DFT results

r2SCAN with a full core hole run on amorphous Ga2O3, O atom (neighbours Ga at 1.90 Å (which has 4 O), Ga at 1.91 Å (4 O), Ga at 1.96 Å (5 O); 2.48 Å from the defect) at an O vacancy (charge +2; the missing O was bonded to 3 Ga; nearest metals Ga at 2.3 Å, Ga at 2.4 Å, Ga at 2.7 Å, Ga at 3.0 Å and Ga at 3.3 Å) (remark: such values missed their lab check; a learned potential made the glass) finished: O K-edge NEXAFS onset shift referenced to the same atom without the defect = -0.09 eV, O K-edge XAS spectral centroid relative to that of the same atom in the absence of the defect = -0.23 eV
LAK with a full core hole on r2SCAN geometries run on a-InGaZnO₄ (low density, 5.53 g/cc), O atom (of a hydroxyl; neighbours Ga at 1.86 Å (which has 4 O), Ga at 1.90 Å (4 O); H at 1.033 Å; 1.03 Å from the defect) at interstitial H (charge +1; as a hydroxyl; nearest metals Ga at 2.3 Å, Ga at 2.3 Å, Zn at 2.5 Å, In at 2.9 Å and In at 3.0 Å) (remark: such values missed their lab check; a learned potential made the glass; includes a lasting rearrangement of the glass) finished: O K-edge NEXAFS onset shift referenced to the same atom without the defect = 1.60 eV, O K-edge XAS spectral centroid relative to that of the same atom in the absence of the defect = 0.87 eV
r2SCAN with a full core hole run on amorphous indium gallium oxide with an atomic In:Ga ratio of 1:1, O atom (of a hydroxyl; neighbours In at 2.18 Å (which has 6 O), In at 2.19 Å (6 O); H at 0.981 Å; 0.98 Å from the defect) at interstitial H (charge +1; as a hydroxyl; nearest metals In at 2.7 Å, In at 2.7 Å, In at 2.7 Å, Ga at 3.0 Å and In at 3.3 Å) (remark: such values missed their lab check; a learned potential made the glass) finished: O K-edge NEXAFS onset shift referenced to the same atom without the defect = 1.64 eV, O K-edge XAS spectral centroid relative to that of the same atom in the absence of the defect = 1.08 eV
r2SCAN with a full core hole run on amorphous In-Zn oxide (In:Zn = 1:3), O atom (of a hydroxyl; neighbours Zn at 2.02 Å (which has 4 O), In at 2.23 Å (6 O), In at 2.50 Å (6 O); H at 0.993 Å; 0.99 Å from the defect) at interstitial H (charge +1; as a hydroxyl; nearest metals Zn at 2.1 Å, Zn at 2.4 Å, In at 2.6 Å, In at 2.7 Å and Zn at 2.7 Å) (remark: such values missed their lab check; a learned potential made the glass; includes a lasting rearrangement of the glass) finished: O K-edge NEXAFS onset shift referenced to the same atom without the defect = 1.10 eV, O K-edge XAS spectral centroid relative to that of the same atom in the absence of the defect = 0.71 eV